Calculated properties

* amorphous In2O3, In atom (bonded to 5 O; 3.54 Å from the defect) at interstitial H (charge -1; as a hydroxyl; nearest metals In at 2.6 Å, In at 2.7 Å, In at 2.7 Å, In at 3.2 Å and In at 3.2 Å): LAK on r2SCAN geometries (remark: such values missed their lab check, which had only other elements; a learned potential made the glass; it may ionize in a larger cell; metals trap two of the electrons, and in HSE06 such forms are almost never as stable as charge +1; includes a lasting rearrangement of the glass) nuclear quadrupole interaction constant C_Q(¹¹⁵In) 302 MHz
* non-crystalline In-Ga oxide of metal composition In:Ga = 3:1, In atom (bonded to 5 O; 2.31 Å from the defect) at an O vacancy (charge 0; the missing O was bonded to 4 In; nearest metals In at 1.8 Å, In at 2.2 Å, In at 2.3 Å, In at 2.4 Å and Ga at 3.6 Å): r²SCAN (remark: such values missed their lab check, which had only other elements; a learned potential made the glass) nuclear quadrupole interaction constant C_Q(¹¹⁵In) 237 MHz, quadrupole asymmetry parameter η 0.86
* amorphous In-Ga-Zn oxide (In:Ga:Zn = 3:1:2), In atom (bonded to 5 O at 2.03 to 2.30 Å), defect-free, quenched sample 5: r2SCAN with semicore states (remark: such values missed their lab check, which had only other elements; a learned potential made the glass) nuclear quadrupole interaction constant C_Q(¹¹⁵In) 153 MHz
* amorphous In-Ga-Zn oxide (In:Ga:Zn = 10:1:1), In atom (bonded to 5 O; 3.89 Å from the defect) at an O vacancy (charge +2; the missing O was bonded to 4 In; nearest metals In at 2.2 Å, In at 2.5 Å, In at 2.6 Å, In at 2.6 Å and In at 3.7 Å): LAK on r2SCAN geometries (remark: such values missed their lab check, which had only other elements; a learned potential made the glass) nuclear quadrupole interaction constant C_Q(¹¹⁵In) -83 MHz
* non-crystalline In-Ga oxide of metal composition In:Ga = 1:1, In atom (bonded to 5 O at 2.06 to 2.27 Å), defect-free, quenched sample 4: HSE06 on r2SCAN geometries (remark: such values missed their lab check, which had only other elements; a learned potential made the glass; the sign means little, as η is near 1) nuclear quadrupole interaction constant C_Q(¹¹⁵In) 141 MHz
* non-crystalline In-Zn oxide of metal composition In:Zn = 2:1, In atom (bonded to 4 O and 1 H; to 6 O without the defect; 2.02 Å from the defect) at an O vacancy holding one H (charge -1; as H on metal; the missing O was bonded to 3 In; nearest metals In at 2.0 Å, In at 2.0 Å, In at 2.2 Å, In at 3.3 Å and In at 3.8 Å): r²SCAN (remark: such values missed their lab check, which had only other elements; a learned potential made the glass; the structure isn't a minimum in HSE06; it may ionize in a larger cell; metals trap two of the electrons, and in HSE06 such forms are almost never as stable as charge +1; includes a lasting rearrangement of the glass) nuclear quadrupole interaction constant C_Q(¹¹⁵In) -154 MHz, quadrupole asymmetry parameter η 0.81
* amorphous In-Ga-Zn-O (In:Ga:Zn = 1:1:4), In atom (bonded to 6 O; 3.32 Å from the defect) at interstitial H (charge -1; as a hydroxyl; nearest metals Ga at 2.5 Å, In at 2.5 Å, In at 2.6 Å, In at 2.7 Å and Zn at 2.8 Å): LAK on r2SCAN geometries (remark: such values missed their lab check, which had only other elements; a learned potential made the glass; it may ionize in a larger cell; metals trap two of the electrons, and in HSE06 such forms are almost never as stable as charge +1; includes a lasting rearrangement of the glass) nuclear quadrupole interaction constant C_Q(¹¹⁵In) 224 MHz
* amorphous InGaZnO4 cooled from the melt at 3 K/ps, In atom (bonded to 5 O; 3.89 Å from the defect) at an O vacancy holding two H (charge +2; as one H on metal and a hydroxyl; the missing O was bonded to 1 In, 1 Ga and 1 Zn; nearest metals In at 2.0 Å, Ga at 2.0 Å, Zn at 2.5 Å, Zn at 2.9 Å and Ga at 2.9 Å): LAK on r2SCAN geometries (remark: such values missed their lab check, which had only other elements; a learned potential made the glass) nuclear quadrupole interaction constant C_Q(¹¹⁵In) 244 MHz
* amorphous In-Ga-Zn-O (In:Ga:Zn = 4:2:3), In atom (bonded to 6 O at 2.09 to 2.40 Å), defect-free, quenched sample 5: LAK on r2SCAN geometries (remark: such values missed their lab check, which had only other elements; a learned potential made the glass) nuclear quadrupole interaction constant C_Q(¹¹⁵In) 195 MHz
* amorphous In-Ga-Zn-O (In:Ga:Zn = 2:1:1), In atom (bonded to 5 O; 3.22 Å from the defect) at interstitial H (charge -1; as H on metal; nearest metals Zn at 1.6 Å, In at 2.1 Å, Ga at 2.7 Å, Zn at 2.8 Å and In at 3.2 Å): HSE06 on r2SCAN geometries (remark: such values missed their lab check, which had only other elements; a learned potential made the glass; usually not the lowest form at this charge) nuclear quadrupole interaction constant C_Q(¹¹⁵In) -176 MHz
* amorphous In-Ga-Zn oxide (In:Ga:Zn = 1:1:2), In atom (bonded to 6 O; to 5 O without the defect; 2.76 Å from the defect) at an O vacancy holding two H (charge +2; as one H on metal and a hydroxyl; the missing O was bonded to 2 In and 2 Zn; nearest metals In at 2.0 Å, Zn at 2.5 Å, In at 2.8 Å, Zn at 3.1 Å and Zn at 3.5 Å): LAK on r2SCAN geometries (remark: such values missed their lab check, which had only other elements; a learned potential made the glass) nuclear quadrupole interaction constant C_Q(¹¹⁵In) 252 MHz
* amorphous In-Ga-Zn-O (In:Ga:Zn = 5:1:3), In atom (bonded to 7 O; to 6 O without the defect; 2.54 Å from the defect) at interstitial H (charge -1; as H on metal; nearest metals In at 1.9 Å, In at 1.9 Å, In at 2.5 Å, In at 2.8 Å and Zn at 3.3 Å): r²SCAN (remark: such values missed their lab check, which had only other elements; a learned potential made the glass; usually not the lowest form at this charge; the sign means little, as η is near 1) nuclear quadrupole interaction constant C_Q(¹¹⁵In) 276 MHz, quadrupole asymmetry parameter η 0.96
* non-crystalline In-Zn oxide of metal composition In:Zn = 5:1, In atom (bonded to 5 O; 3.64 Å from the defect) at interstitial H (charge +1; as a hydroxyl; nearest metals In at 2.6 Å, In at 2.7 Å, In at 2.9 Å, In at 3.0 Å and In at 3.2 Å): r²SCAN (remark: such values missed their lab check, which had only other elements; a learned potential made the glass) nuclear quadrupole interaction constant C_Q(¹¹⁵In) -192 MHz, quadrupole asymmetry parameter η 0.84
* amorphous In-Ga-Zn-O (In:Ga:Zn = 3:2:1), In atom (bonded to 5 O; 3.77 Å from the defect) at an O vacancy holding one H (charge +1; as H on metal; the missing O was bonded to 3 In and 1 Ga; nearest metals Ga at 2.1 Å, In at 2.2 Å, In at 2.3 Å, In at 2.6 Å and Zn at 3.6 Å): HSE06 on r2SCAN geometries (remark: such values missed their lab check, which had only other elements; a learned potential made the glass) nuclear quadrupole interaction constant C_Q(¹¹⁵In) -240 MHz
* amorphous In-Ga-Zn-O (In:Ga:Zn = 2:2:1), In atom (bonded to 6 O at 2.11 to 2.40 Å), defect-free, quenched sample 3: HSE06 on r2SCAN geometries (remark: such values missed their lab check, which had only other elements; a learned potential made the glass) nuclear quadrupole interaction constant C_Q(¹¹⁵In) -249 MHz
* non-crystalline In-Zn oxide of metal composition In:Zn = 1:3, In atom (bonded to 6 O; to 4 O without the defect; 3.99 Å from the defect) at interstitial H (charge -1; as H on metal; nearest metals Zn at 1.7 Å, Zn at 1.7 Å, Zn at 2.6 Å, Zn at 2.6 Å and Zn at 2.7 Å): r²SCAN (remark: such values missed their lab check, which had only other elements; a learned potential made the glass; usually not the lowest form at this charge; the sign means little, as η is near 1) nuclear quadrupole interaction constant C_Q(¹¹⁵In) -182 MHz, quadrupole asymmetry parameter η 0.90